Calculated properties

With r2SCAN+rVV10, we obtain for Ti(NMe2)4 adsorbed on bare Ti(0001) (coverage 0.84 per nm², intact) (remark: the slab's magnetism is unchecked; the slab's magnetism is probably much exaggerated; at best metastable, as a reacted form is lower in r2SCAN+rVV10) a work function change on adsorption of -1.11 eV and a magnitude of the adsorbate's Hirshfeld spin moment of 1.44 μB.